Computed values

crystal & symmetry & functional & remark & highest Γ-point phonon frequency [cm⁻¹] \\
\hline
LiNi7 & No. 225 & PBEsol & without LO-TO splitting & 492 \\